DFT results

TiO<sub>2</sub> (P4<sub>2</sub>/nmc) / PET-MAD-S 1.6+D3(BJ) (machine-learned potential) (remark: doubtful: the cell is unstable against strain in DFT) / elastic stiffness c11 283.1 GPa / elastic stiffness c12 334.2 GPa / elastic stiffness c13 68.61 GPa / elastic stiffness c33 194.1 GPa / elastic stiffness c44 -143.3 GPa
Si<sub>2</sub>Bi<sub>2</sub>O (I4/mmm) / MACE-MPA-0 (machine-learned potential) / elastic stiffness c11 48.86 GPa / elastic stiffness c12 49.53 GPa / elastic stiffness c13 26.74 GPa / elastic stiffness c33 33.84 GPa / elastic stiffness c44 -1.36 GPa
Pb<sub>3</sub>HgSe<sub>4</sub> (R-3m) / DFT (PBE) (remark: doubtful: the cell is unstable against strain in DFT) / elastic stiffness c11 40.01 GPa / elastic stiffness c12 69.91 GPa / elastic stiffness c13 37.65 GPa / elastic stiffness c33 68.18 GPa / elastic stiffness c44 -36.18 GPa
ScHgGe (F-43m) / DFT (PBE) (remark: doubtful: the cell is unstable against strain in DFT) / elastic stiffness c11 44.88 GPa / elastic stiffness c12 71.42 GPa / elastic stiffness c44 -2.69 GPa
Ta<sub>3</sub>Hg (Pm-3m) / DFT (PBE) (remark: doubtful: the cell is unstable against strain in DFT) / elastic stiffness c11 151.5 GPa / elastic stiffness c12 192.0 GPa / elastic stiffness c44 77.49 GPa
KCuMoN<sub>2</sub> (P-4m2) / PET-OMat-S (machine-learned potential) / elastic stiffness c11 142.8 GPa / elastic stiffness c12 114.4 GPa / elastic stiffness c13 19.69 GPa / elastic stiffness c33 94.95 GPa / elastic stiffness c44 -8.15 GPa
Pb<sub>2</sub>HfTiO<sub>6</sub> (R3m) / DFT (PBE) (remark: doubtful: the cell is unstable against strain in DFT) / elastic stiffness c11 226.9 GPa / elastic stiffness c12 101.5 GPa / elastic stiffness c13 63.94 GPa / elastic stiffness c33 189.4 GPa / elastic stiffness c44 -1.76 GPa
Na6CSe (P-6m2) / PET-MAD-S 1.6 (machine-learned potential) / elastic stiffness c11 10.24 GPa / elastic stiffness c12 49.30 GPa / elastic stiffness c13 8.50 GPa / elastic stiffness c33 41.08 GPa / elastic stiffness c44 1.77 GPa
Zn3AsSb (Pm-3m) / SevenNet-0 (machine-learned potential) (remark: doubtful: the cell is unstable against strain in DFT) / elastic stiffness c11 79.98 GPa / elastic stiffness c12 30.45 GPa / elastic stiffness c44 -9.63 GPa
delta-TiH<sub>2</sub> / DFT (r2SCAN) (remark: doubtful: the cell is unstable against strain in DFT) / elastic stiffness c11 94.87 GPa / elastic stiffness c12 175.5 GPa / elastic stiffness c44 -49.89 GPa
Pt / GFN1-xTB (tight binding) / elastic stiffness c11 199.2 GPa / elastic stiffness c12 191.2 GPa / elastic stiffness c44 -28.29 GPa [experiment: C11 = 347 GPa (fcc), C12 = 251 GPa (fcc), C44 = 76.5 GPa (single crystal, 300 K)]
Au / DFT (PBEsol) (remark: doubtful) / elastic stiffness c11 192.8 GPa / elastic stiffness c12 166.4 GPa / isotropic Poisson ratio (VRH) 0.435 / polycrystalline longitudinal sound velocity 3.278 km s⁻¹ [experiment: C11 = 189 GPa (fcc), C12 = 163.1 GPa (single crystal, 300 K, adiabatic), Poisson's ratio = 0.42 (hard drawn), longitudinal speed of sound = 3240 m/s (293 K, hard drawn)]
LiSbTe<sub>2</sub> (R3m) / PET-OMat-S (machine-learned potential) / elastic stiffness c11 32.26 GPa / elastic stiffness c12 35.36 GPa / elastic stiffness c13 10.25 GPa / elastic stiffness c33 17.08 GPa / elastic stiffness c44 7.00 GPa
HfSi<sub>3</sub>C<sub>4</sub> (R3m) / DFT (PBEsol) (remark: doubtful: the cell is unstable against strain in DFT) / elastic stiffness c11 338.8 GPa / elastic stiffness c12 145.4 GPa / elastic stiffness c13 81.33 GPa / elastic stiffness c33 462.1 GPa / elastic stiffness c44 -252.5 GPa
PbHgS<sub>2</sub> (P3m1) / PET-OMat-S (machine-learned potential) / elastic stiffness c11 48.99 GPa / elastic stiffness c12 28.79 GPa / elastic stiffness c13 26.60 GPa / elastic stiffness c33 46.04 GPa / elastic stiffness c44 -7.61 GPa
KLiTa<sub>2</sub>O<sub>6</sub> (R3) / DFT (r2SCAN) (remark: doubtful: the cell is unstable against strain in DFT) / elastic stiffness c11 170.4 GPa / elastic stiffness c12 17.88 GPa / elastic stiffness c13 34.01 GPa / elastic stiffness c33 224.4 GPa / elastic stiffness c44 -106.9 GPa
SnO<sub>2</sub> (P3<sub>2</sub>21) / DFT (r2SCAN) / elastic stiffness c11 16.61 GPa / elastic stiffness c12 13.39 GPa / elastic stiffness c13 8.03 GPa / elastic stiffness c33 46.02 GPa / elastic stiffness c44 2.00 GPa
AgPd<sub>2</sub>AuSb<sub>2</sub> (P3m1) / MACE-MPA-0 (machine-learned potential) / elastic stiffness c11 118.6 GPa / elastic stiffness c12 102.8 GPa / elastic stiffness c13 74.52 GPa / elastic stiffness c33 80.30 GPa / elastic stiffness c44 6.68 GPa
AgScO<sub>2</sub> (P3m1) / DFT (r2SCAN) (remark: doubtful: the cell is unstable against strain in DFT) / elastic stiffness c11 133.7 GPa / elastic stiffness c12 93.80 GPa / elastic stiffness c13 69.95 GPa / elastic stiffness c33 134.6 GPa / elastic stiffness c44 0.27 GPa
KLiNb<sub>2</sub>O<sub>6</sub> (R3) / DFT (PBE) (remark: doubtful) / elastic stiffness c11 184.3 GPa / elastic stiffness c12 74.41 GPa / elastic stiffness c13 43.98 GPa / elastic stiffness c33 171.8 GPa / elastic stiffness c44 -52.22 GPa
beta-Ti / DFT (PBE) (remark: doubtful: the cell is unstable against strain in DFT) / elastic stiffness c11 90.73 GPa / elastic stiffness c12 113.6 GPa / elastic stiffness c44 40.83 GPa
Na<sub>4</sub>BN<sub>2</sub>Cl (P4/mmm) / PET-OMat-S (machine-learned potential) / elastic stiffness c11 49.46 GPa / elastic stiffness c12 16.01 GPa / elastic stiffness c13 0.00 GPa / elastic stiffness c33 -0.09 GPa / elastic stiffness c44 0.16 GPa
Mo9PtTiCu (P4mm) / MACE-MPA-0 (machine-learned potential) / elastic stiffness c11 183.8 GPa / elastic stiffness c12 244.5 GPa / elastic stiffness c13 178.1 GPa / elastic stiffness c33 277.0 GPa / elastic stiffness c44 44.51 GPa
NaAg<sub>3</sub>Al (P6/mmm) / PET-MAD-S 1.6 (machine-learned potential) / elastic stiffness c11 108.0 GPa / elastic stiffness c12 42.96 GPa / elastic stiffness c13 36.39 GPa / elastic stiffness c33 139.0 GPa / elastic stiffness c44 -1.72 GPa